formula, case, functional, remark, log10 of the relative uptake rate on Cu(111) versus InGaZnO4 at 150 °C, log10 of the relative uptake rate on Cu(111) versus InGaZnO4 at 250 °C, log10 of the relative uptake rate on Cu(111) versus InGaZnO4 at 350 °C
bare Cu(111) surface relative to amorphous InGaZnO4 with 6.9 OH nm⁻², "initial uptake of (cyclopentadienyl)tris(dimethylamido)hafnium with no inhibitor, under 10 Pa of precursor", transition-state theory on rev-vdW-DF2//r2SCAN+rVV10 (no better than guessing on published processes), "this method missed its lab check on sticking probabilities; first steps on ideal surfaces, not a film's selectivity; one patch of a glass that a learned potential made; the slab has a lower form; this approach missed its lab check on selectivity; uptake on Cu(111) may be too high; uptake on InGaZnO4 may be too high", -1.6, -2.5, -3.1